Computed values

When the reaction O-SiMe(OMe)2* + H2O → O-SiMe(OH)(OMe)* + MeOH (co-reactant's ligand exchange; following O-H* + SiMe(OMe)3 → O-SiMe(OMe)2* + MeOH; the grafted Si is bonded to one O of the surface) on α-cristobalite SiO₂(101) with a single-silanol density of 4.9 nm⁻² (simulation box cross-sectional area: 1.63 nm2) is calculated with r²SCAN+rVV10, the length of the new Si-O bond in the product is 1.64 Å and the length of the new H-O bond in the product is 0.98 Å.

When the reaction SiCl3* → SiCl2* + Cl* (further dissociation; following Si2Cl6 → SiCl3* + SiCl3*; the grafted Si is bonded to one O of the surface; SiCl3 = trichlorosilyl) on bare Al₂O₃(0001) (α phase) (slab model with a 1.37 nm² lateral cell) is calculated with r²SCAN+rVV10, the length of the new Si-O bond in the product is 1.64 Å.